Relaxed structures from a DFT study of an N vacancy near the interface of pseudomorphic Al0.5Ga0.5N on GaN(0001)

They can include metastable forms and reference structures, such as a clean host or a free molecule. Learned potentials proposed many of the starting structures, and made any amorphous part.

A periodic cell (Al80Ga240N319, charge +1), relaxed in HSE06:
639
Lattice="12.7344 11.0283 0 -12.7344 11.0283 0 0 0 25.6158" pbc="T T T"
N 0 1.838 0.724
N -4.778 4.593 0.679
N -1.59 4.596 0.722
N 1.591 4.592 0.661
N 4.759 4.587 0.687
N -6.37 7.35 0.679
N 6.359 7.347 0.675
N -3.183 7.353 0.723
N -0.004 7.351 0.677
N 3.182 7.355 0.72
N -11.141 10.111 0.722
N -7.963 10.107 0.677
N -4.775 10.11 0.723
N -1.596 10.109 0.679
N 1.592 10.111 0.723
N 4.772 10.108 0.678
N 7.958 10.108 0.723
N 11.139 10.107 0.679
N -9.555 12.869 0.661
N -6.367 12.865 0.72
N -3.188 12.866 0.678
N 0 12.868 0.724
N 3.18 12.865 0.679
N 6.368 12.867 0.724
N 9.547 12.864 0.679
N -4.785 15.621 0.675
N -1.594 15.624 0.723
N 1.587 15.622 0.679
N 4.776 15.624 0.724
N -3.185 18.38 0.722
N -0.004 18.379 0.678
N 3.184 18.381 0.724
Ga -3.194 3.671 1.336
Ga 3.176 3.673 1.333
Ga -4.782 6.429 1.335
Ga 1.586 6.446 1.34
Ga 4.775 6.438 1.339
Ga -6.37 9.183 1.336
Ga -3.179 9.193 1.349
Ga -0.007 9.193 1.336
Ga 3.187 9.2 1.349
Ga 6.359 9.188 1.333
Ga 9.552 9.191 1.348
Ga -7.952 11.936 1.34
Ga -4.766 11.948 1.349
Ga -1.597 11.946 1.335
Ga 4.769 11.946 1.334
Ga 7.96 11.949 1.348
Ga 11.129 11.94 1.337
Ga 1.595 11.953 1.348
Ga -6.364 14.704 1.338
Ga -3.191 14.701 1.333
Ga 0.003 14.708 1.347
Ga 3.177 14.702 1.334
Ga 6.37 14.707 1.348
Ga -4.782 17.459 1.333
Ga -1.59 17.463 1.347
Ga 1.585 17.457 1.335
Ga 4.779 17.462 1.348
Ga -0.01 20.212 1.336
Ga -0.008 3.672 1.354
Ga -1.591 6.438 1.35
Ga -9.547 9.188 1.35
Ga -11.151 11.943 1.354
N -3.186 3.675 3.294
N 0.002 3.678 3.299
N 3.177 3.673 3.281
N -4.779 6.432 3.294
N -1.591 6.434 3.301
N 1.588 6.429 3.29
N 4.773 6.428 3.29
N -9.551 9.192 3.301
N -6.371 9.19 3.294
N -3.184 9.191 3.302
N -0.004 9.188 3.294
N 3.183 9.19 3.301
N 6.362 9.187 3.292
N 9.551 9.191 3.301
N -11.141 11.949 3.298
N -7.965 11.947 3.29
N -4.777 11.949 3.301
N -1.596 11.946 3.294
N 1.592 11.948 3.302
N 4.772 11.945 3.293
N 7.959 11.947 3.302
N 11.14 11.946 3.294
N -6.373 14.706 3.29
N -3.19 14.703 3.292
N -0.001 14.706 3.302
N 3.18 14.703 3.294
N 6.368 14.705 3.302
N -4.781 17.46 3.291
N -1.593 17.463 3.301
N 1.588 17.461 3.294
N 4.776 17.463 3.302
N -0.003 20.218 3.293
Ga -0.004 1.836 3.934
Ga -4.777 4.595 3.936
Ga -1.597 4.596 3.934
Ga 1.59 4.596 3.937
Ga 4.772 4.594 3.931
Ga -6.368 7.352 3.936
Ga -3.188 7.352 3.933
Ga -0.003 7.354 3.937
Ga 3.182 7.352 3.93
Ga 6.365 7.351 3.932
Ga -11.145 10.106 3.934
Ga -7.96 10.107 3.937
Ga -4.778 10.108 3.933
Ga -1.593 10.111 3.936
Ga 1.589 10.11 3.933
Ga 4.775 10.11 3.935
Ga 7.956 10.108 3.931
Ga 11.141 10.108 3.936
Ga -9.552 12.866 3.937
Ga -6.369 12.867 3.931
Ga -3.184 12.867 3.935
Ga -0.003 12.866 3.932
Ga 3.183 12.867 3.935
Ga 6.364 12.865 3.932
Ga 9.549 12.866 3.936
Ga -4.778 15.624 3.932
Ga -1.595 15.623 3.931
Ga 1.591 15.623 3.935
Ga 4.772 15.622 3.932
Ga -3.187 18.379 3.931
Ga -0.001 18.38 3.935
Ga 3.181 18.378 3.933
N -0.001 1.838 5.889
N -4.776 4.595 5.892
N -1.593 4.594 5.889
N 1.591 4.594 5.889
N 4.771 4.594 5.885
N -6.368 7.353 5.892
N -3.185 7.352 5.89
N -0.001 7.351 5.891
N 3.182 7.35 5.886
N 6.364 7.351 5.888
N -11.145 10.11 5.889
N -7.961 10.111 5.891
N -4.778 10.109 5.89
N -1.593 10.109 5.892
N 1.59 10.108 5.89
N 4.774 10.108 5.891
N 7.956 10.108 5.889
N 11.141 10.109 5.892
N -9.553 12.867 5.889
N -6.371 12.867 5.886
N -3.186 12.866 5.891
N -0.002 12.866 5.89
N 3.182 12.866 5.891
N 6.365 12.866 5.89
N 9.55 12.866 5.892
N -4.78 15.622 5.887
N -1.595 15.623 5.889
N 1.59 15.624 5.891
N 4.773 15.623 5.89
N -3.187 18.38 5.889
N -0.002 18.381 5.891
N 3.181 18.381 5.89
Ga -3.185 3.676 6.527
Ga -0.002 3.676 6.528
Ga 3.182 3.676 6.529
Ga -4.777 6.433 6.527
Ga -1.594 6.433 6.527
Ga 1.591 6.433 6.527
Ga 4.773 6.432 6.526
Ga -9.553 9.19 6.527
Ga -6.368 9.19 6.527
Ga -3.186 9.19 6.527
Ga -0.001 9.191 6.527
Ga 3.181 9.19 6.525
Ga 6.365 9.189 6.525
Ga 9.548 9.189 6.526
Ga -11.145 11.947 6.528
Ga -7.96 11.947 6.527
Ga -4.778 11.947 6.526
Ga -1.593 11.948 6.526
Ga 1.59 11.947 6.526
Ga 4.774 11.947 6.526
Ga 7.956 11.946 6.526
Ga 11.14 11.947 6.527
Ga -6.37 14.704 6.526
Ga -3.186 14.705 6.525
Ga -0.003 14.704 6.525
Ga 3.182 14.704 6.526
Ga 6.365 14.704 6.526
Ga -4.778 17.461 6.524
Ga -1.595 17.461 6.525
Ga 1.59 17.461 6.526
Ga 4.773 17.461 6.526
Ga -0.002 20.218 6.527
N -3.184 3.676 8.483
N -0.001 3.676 8.485
N 3.182 3.676 8.483
N -4.777 6.433 8.483
N -1.593 6.433 8.485
N 1.591 6.432 8.482
N 4.773 6.432 8.484
N -9.553 9.191 8.485
N -6.369 9.191 8.483
N -3.186 9.19 8.485
N -0.002 9.19 8.483
N 3.182 9.189 8.484
N 6.366 9.189 8.482
N 9.549 9.19 8.485
N -11.144 11.948 8.485
N -7.961 11.948 8.482
N -4.778 11.948 8.484
N -1.594 11.947 8.482
N 1.59 11.946 8.485
N 4.774 11.947 8.482
N 7.958 11.947 8.485
N 11.142 11.948 8.483
N -6.37 14.704 8.484
N -3.186 14.705 8.481
N -0.002 14.704 8.484
N 3.182 14.704 8.482
N 6.366 14.704 8.485
N -4.778 17.461 8.481
N -1.594 17.461 8.484
N 1.59 17.462 8.483
N 4.773 17.462 8.485
N -0.001 20.219 8.483
Ga -0.003 1.837 9.121
Ga -4.776 4.596 9.117
Ga -1.594 4.594 9.121
Ga 1.591 4.596 9.119
Ga 4.772 4.594 9.121
Ga -6.368 7.353 9.117
Ga -3.186 7.351 9.12
Ga -0.001 7.353 9.118
Ga 3.181 7.351 9.12
Ga 6.366 7.352 9.117
Ga -11.145 10.108 9.121
Ga -7.96 10.11 9.118
Ga -4.778 10.109 9.12
Ga -1.593 10.11 9.117
Ga 1.589 10.108 9.119
Ga 4.775 10.109 9.116
Ga 7.956 10.108 9.119
Ga 11.142 10.11 9.117
Ga -9.551 12.867 9.119
Ga -6.37 12.866 9.12
Ga -3.185 12.867 9.116
Ga -0.003 12.866 9.119
Ga 3.183 12.867 9.116
Ga 6.364 12.865 9.119
Ga 9.55 12.867 9.117
Ga -4.776 15.624 9.117
Ga -1.595 15.623 9.119
Ga 1.591 15.624 9.116
Ga 4.773 15.623 9.119
Ga -3.187 18.379 9.119
Ga -0.001 18.381 9.117
Ga 3.181 18.38 9.12
N -0.003 1.837 11.081
N -4.774 4.596 11.074
N -1.595 4.593 11.081
N 1.593 4.596 11.076
N 4.771 4.593 11.081
N -6.366 7.354 11.074
N -3.187 7.351 11.08
N 0.001 7.353 11.075
N 3.18 7.35 11.08
N 6.367 7.353 11.074
N -11.146 10.109 11.081
N -7.959 10.111 11.075
N -4.779 10.108 11.08
N -1.591 10.11 11.074
N 1.588 10.107 11.079
N 4.776 10.11 11.073
N 7.955 10.108 11.079
N 11.143 10.111 11.075
N -9.55 12.868 11.076
N -6.372 12.865 11.08
N -3.183 12.868 11.073
N -0.004 12.865 11.079
N 3.184 12.867 11.073
N 6.364 12.865 11.079
N 9.552 12.868 11.075
N -4.776 15.624 11.074
N -1.596 15.622 11.079
N 1.592 15.625 11.073
N 4.772 15.622 11.079
N -3.188 18.379 11.079
N 0.001 18.382 11.074
N 3.18 18.38 11.08
Ga -3.187 3.675 11.717
Ga 0.001 3.677 11.709
Ga 3.18 3.675 11.719
Ga -4.779 6.432 11.717
Ga -1.591 6.434 11.707
Ga 1.588 6.432 11.719
Ga 4.776 6.434 11.707
Ga -9.55 9.192 11.707
Ga -6.371 9.189 11.717
Ga -3.183 9.191 11.706
Ga -0.004 9.189 11.717
Ga 3.184 9.191 11.706
Ga 6.363 9.189 11.716
Ga 9.551 9.191 11.706
Ga -11.142 11.948 11.709
Ga -7.963 11.946 11.719
Ga -4.775 11.949 11.706
Ga -1.595 11.946 11.716
Ga 1.592 11.948 11.705
Ga 4.772 11.946 11.716
Ga 7.959 11.948 11.706
Ga 11.139 11.946 11.718
Ga -6.367 14.705 11.707
Ga -3.187 14.703 11.716
Ga 0 14.706 11.705
Ga 3.18 14.703 11.716
Ga 6.368 14.705 11.705
Ga -4.779 17.46 11.717
Ga -1.591 17.463 11.705
Ga 1.588 17.46 11.716
Ga 4.776 17.463 11.706
Ga -0.004 20.217 11.717
N -3.213 3.659 13.686
N 0.031 3.694 13.665
N 3.153 3.659 13.689
N -4.806 6.416 13.685
N 1.561 6.415 13.688
N -1.561 6.451 13.663
N 4.805 6.451 13.664
N -9.521 9.209 13.663
N -6.399 9.174 13.686
N -3.154 9.208 13.661
N -0.031 9.172 13.685
N 3.213 9.207 13.662
N 6.336 9.173 13.685
N 9.581 9.209 13.661
N -7.99 11.931 13.688
N -1.623 11.93 13.684
N 4.745 11.93 13.684
N 11.113 11.931 13.687
N -11.112 11.966 13.665
N -4.746 11.966 13.662
N 1.622 11.965 13.66
N 7.99 11.966 13.661
N -6.338 14.722 13.664
N -3.215 14.688 13.685
N 0.03 14.723 13.66
N 3.153 14.687 13.684
N 6.397 14.723 13.661
N -4.807 17.444 13.685
N 1.561 17.445 13.684
N -1.562 17.48 13.661
N 4.805 17.48 13.661
N -0.03 20.202 13.686
Ga 0.002 1.84 14.282
Al -4.777 4.595 14.265
Ga -1.589 4.597 14.281
Al 1.59 4.595 14.268
Ga 4.777 4.597 14.28
Al -6.369 7.352 14.265
Ga -3.182 7.354 14.278
Al -0.001 7.352 14.267
Ga 3.185 7.354 14.28
Al 6.365 7.352 14.265
Ga -11.141 10.112 14.281
Al -7.961 10.109 14.267
Ga -4.774 10.111 14.278
Al -1.594 10.109 14.264
Ga 1.594 10.111 14.277
Al 4.774 10.109 14.264
Ga 7.961 10.111 14.277
Al 11.141 10.109 14.265
Al -9.552 12.866 14.268
Ga -6.366 12.868 14.28
Al -3.185 12.866 14.264
Ga 0.002 12.868 14.277
Al 3.182 12.866 14.264
Ga 6.369 12.868 14.277
Al 9.549 12.866 14.265
Al -4.777 15.623 14.265
Ga -1.59 15.625 14.277
Al 1.59 15.623 14.264
Ga 4.777 15.625 14.277
Ga -3.181 18.383 14.277
Al -0.002 18.38 14.265
Ga 3.185 18.382 14.278
N 0.031 1.856 16.246
N -4.807 4.577 16.162
N -1.561 4.612 16.242
N 1.561 4.577 16.169
N 4.804 4.612 16.243
N -6.4 7.334 16.162
N -0.031 7.333 16.166
N 6.334 7.334 16.164
N -3.154 7.369 16.238
N 3.212 7.369 16.242
N -11.114 10.129 16.242
N -7.992 10.093 16.166
N -4.747 10.126 16.238
N -1.624 10.091 16.162
N 1.62 10.127 16.237
N 4.743 10.091 16.162
N 7.987 10.127 16.237
N 11.11 10.092 16.163
N -9.583 12.849 16.169
N -3.216 12.848 16.162
N 3.151 12.849 16.161
N 9.519 12.848 16.163
N -6.34 12.883 16.242
N 0.029 12.884 16.236
N 6.396 12.884 16.237
N -4.809 15.605 16.164
N -1.563 15.641 16.237
N 1.559 15.606 16.161
N 4.804 15.641 16.236
N -3.155 18.398 16.237
N -0.032 18.363 16.162
N 3.212 18.398 16.238
Ga -3.193 3.671 16.804
Al 0.007 3.681 16.806
Ga 3.175 3.672 16.806
Ga -4.785 6.428 16.803
Al -1.587 6.437 16.8
Ga 1.583 6.428 16.808
Al 4.781 6.438 16.801
Al -9.546 9.193 16.8
Ga -6.376 9.185 16.803
Al -3.178 9.194 16.798
Ga -0.009 9.187 16.803
Al 3.189 9.196 16.799
Ga 6.358 9.187 16.803
Al 9.556 9.194 16.799
Ga -7.969 11.943 16.808
Ga -1.6 11.943 16.802
Ga 4.766 11.944 16.802
Ga 11.133 11.943 16.804
Al -11.136 11.952 16.806
Al -4.769 11.95 16.798
Al 1.597 11.952 16.798
Al 7.964 11.951 16.799
Al -6.361 14.708 16.801
Ga -3.192 14.7 16.802
Al 0.005 14.708 16.798
Ga 3.174 14.7 16.802
Al 6.372 14.708 16.799
Ga -4.784 17.457 16.803
Al -1.587 17.465 16.799
Ga 1.583 17.456 16.803
Al 4.78 17.465 16.799
Ga -0.009 20.214 16.804
N 0.04 3.699 18.709
N -1.558 6.454 18.697
N 4.809 6.453 18.701
N -9.517 9.21 18.697
N -3.149 9.21 18.695
N 3.218 9.212 18.695
N 9.585 9.211 18.695
N -11.103 11.972 18.709
N -4.74 11.967 18.695
N 1.626 11.969 18.694
N 7.994 11.968 18.695
N -6.334 14.725 18.701
N 0.034 14.725 18.694
N 6.402 14.725 18.695
N -1.557 17.482 18.695
N 4.809 17.482 18.695
N -3.214 3.659 18.766
N 3.154 3.66 18.775
N -4.807 6.415 18.764
N 1.561 6.412 18.776
N -6.399 9.173 18.765
N -0.031 9.173 18.765
N 6.336 9.173 18.764
N -7.993 11.932 18.776
N -1.623 11.93 18.763
N 4.744 11.931 18.763
N 11.113 11.931 18.767
N -3.215 14.687 18.764
N 3.152 14.687 18.763
N -4.807 17.445 18.765
N 1.56 17.444 18.764
N -0.03 20.202 18.767
Ga 0.007 1.843 19.332
Al -4.782 4.593 19.33
Ga -1.585 4.602 19.331
Al 1.594 4.592 19.341
Ga 4.785 4.601 19.328
Al -6.373 7.348 19.329
Ga -3.177 7.358 19.33
Al -0.008 7.352 19.329
Ga 3.193 7.363 19.328
Al 6.364 7.352 19.329
Ga -11.133 10.112 19.331
Al -7.964 10.103 19.33
Ga -4.766 10.113 19.329
Al -1.598 10.108 19.329
Ga 1.6 10.118 19.33
Al 4.77 10.109 19.33
Ga 7.968 10.116 19.33
Al 11.137 10.106 19.33
Al -9.553 12.871 19.341
Ga -6.355 12.87 19.328
Al -3.187 12.864 19.329
Ga 0.009 12.873 19.33
Al 3.178 12.865 19.33
Ga 6.375 12.872 19.331
Al 9.544 12.864 19.33
Al -4.777 15.622 19.329
Ga -1.582 15.629 19.33
Al 1.586 15.621 19.33
Ga 4.783 15.628 19.331
Ga -3.174 18.387 19.33
Al -0.005 18.377 19.33
Ga 3.192 18.383 19.331
N -4.809 4.575 21.224
N -6.402 7.331 21.224
N -0.036 7.335 21.226
N 6.332 7.334 21.224
N -7.993 10.088 21.226
N -1.628 10.091 21.223
N 4.741 10.092 21.224
N 11.108 10.09 21.225
N -3.218 12.847 21.223
N 3.149 12.848 21.224
N 9.516 12.846 21.225
N -4.81 15.604 21.224
N 1.557 15.604 21.224
N -0.035 18.361 21.224
N 0.032 1.857 21.3
N -1.557 4.613 21.298
N 1.575 4.573 21.259
N 4.809 4.615 21.307
N -3.153 7.37 21.294
N 3.214 7.375 21.295
N -11.11 10.13 21.298
N -4.744 10.126 21.293
N 1.622 10.13 21.293
N 7.989 10.128 21.294
N -9.579 12.863 21.259
N -6.333 12.883 21.295
N 0.03 12.886 21.293
N 6.398 12.885 21.294
N -1.561 15.642 21.293
N 4.806 15.641 21.294
N -3.153 18.399 21.294
N 3.214 18.398 21.294
Ga 1.582 6.445 21.849
Ga -7.955 11.934 21.849
Ga -3.196 3.67 21.857
Al 0.003 3.676 21.857
Ga 3.195 3.683 21.903
Ga -4.785 6.427 21.86
Al -1.589 6.439 21.86
Al 4.781 6.448 21.853
Al -9.545 9.19 21.861
Ga -6.372 9.18 21.857
Al -3.177 9.194 21.861
Ga -0.011 9.193 21.857
Al 3.189 9.202 21.86
Ga 6.357 9.189 21.859
Al 9.554 9.194 21.862
Al -11.142 11.95 21.857
Al -4.764 11.948 21.86
Ga -1.6 11.944 21.86
Ga 4.765 11.945 21.86
Ga 11.129 11.94 21.859
Al 1.597 11.955 21.862
Al 7.962 11.951 21.862
Al -6.352 14.704 21.853
Ga -3.19 14.699 21.858
Al 0.006 14.709 21.862
Ga 3.173 14.7 21.861
Al 6.371 14.708 21.862
Ga -4.783 17.458 21.858
Al -1.587 17.465 21.861
Ga 1.582 17.455 21.86
Al 4.78 17.463 21.862
Ga -0.012 20.211 21.857
N -3.22 3.654 23.819
N 0.036 3.694 23.757
N -4.808 6.411 23.82
N 1.551 6.438 23.814
N -1.557 6.455 23.759
N 4.8 6.453 23.752
N -9.516 9.209 23.759
N -6.395 9.163 23.818
N -3.148 9.211 23.758
N -0.037 9.181 23.818
N 3.217 9.215 23.757
N 6.33 9.169 23.819
N 9.584 9.211 23.758
N -7.976 11.91 23.814
N -1.627 11.931 23.819
N 4.741 11.929 23.82
N 11.111 11.929 23.821
N -11.11 11.969 23.757
N -4.739 11.966 23.757
N 1.626 11.971 23.758
N 7.993 11.967 23.758
N -6.339 14.718 23.752
N -3.222 14.685 23.819
N 0.033 14.726 23.758
N 3.148 14.686 23.82
N 6.401 14.724 23.758
N -4.813 17.441 23.818
N 1.556 17.442 23.82
N -1.56 17.482 23.757
N 4.81 17.481 23.758
N -0.037 20.198 23.819
Ga -0.005 1.836 24.396
Al -4.784 4.592 24.396
Ga -1.613 4.606 24.39
Ga 4.792 4.606 24.358
Al 1.467 4.68 24.422
Al -6.37 7.343 24.396
Ga -3.185 7.358 24.388
Al -0.023 7.376 24.397
Ga 3.19 7.373 24.39
Al 6.368 7.354 24.395
Ga -11.145 10.086 24.39
Al -7.951 10.078 24.398
Ga -4.767 10.109 24.388
Al -1.599 10.115 24.396
Ga 1.595 10.121 24.388
Al 4.772 10.112 24.396
Ga 7.963 10.112 24.387
Al 11.135 10.105 24.397
Al -9.54 12.717 24.422
Ga -6.348 12.864 24.39
Al -3.185 12.866 24.395
Ga 0.005 12.872 24.388
Al 3.179 12.866 24.396
Ga 6.371 12.87 24.388
Al 9.543 12.862 24.397
Al -4.775 15.626 24.395
Ga -1.587 15.626 24.387
Al 1.587 15.62 24.396
Ga 4.779 15.624 24.388
Ga -3.179 18.384 24.387
Al -0.006 18.373 24.396
Ga 3.188 18.375 24.388
